Simulation summary

Ca1 Ir1 Sn1 Zn1 [C2/m, no. 12] by DFT-r2SCAN => field gradient Vzz (Ir) 7.59 ×10²¹ V/m², field gradient's asymmetry (Ir) 0.69
tetragonal HfH$_{2}$(101) on top of orthorhombic ZnSb(010) by r2SCAN+rVV10 with HSE06 band edges (remark: this method failed a lab check: a barrier's change between two metals on one substrate) => electron barrier 0.38 eV, hole barrier 0.19 eV
Mg8Ir2Bi [Cm] by DFT-r2SCAN => field gradient Vzz (Ir) 5.92 ×10²¹ V/m², field gradient's asymmetry (Ir) 0.90, quadrupole coupling size (Ir) 117 MHz, highest NQR line (Ir) 65.9 MHz, field gradient's asymmetry (Bi) 0.14
RbVO(PO4) [P212121], at 300 K by r2SCAN+U => lattice thermal conductivity (a) 1.3 W/(m K)
Co3 Pt1 Sc2 [P6$_{3}$/mmc, no. 194] by r2SCAN with spin–orbit coupling => magnetic anisotropy energy 0.39 meV per magnetic atom
S2 Sn1 Sr1 [P2$_{1}$/c, no. 14] by r2SCAN+rVV10 and r2SCAN => electron polaron mass 0.54 m_e
BaFeSi3 [I4mm] by r2SCAN with spin–orbit coupling => orbital moments (spins along c, Fe) 0.049 μB, orbital moments (spins along a, Fe) 0.072 μB
Cu3 Ir1 Ni4 [P2/c, no. 13], Mössbauer hyperfine parameters of 193Ir by DFT-r2SCAN => quadrupole splitting (Ir) -0.09 mm/s, field gradient Vzz (Ir) -0.52 ×10²¹ V/m², field gradient's asymmetry (Ir) 0.71